Simulation summary

orthorhombic ScNbSi in Fmmm / PET-OMAD-S (machine-learned potential) / incompressibility: 121 GPa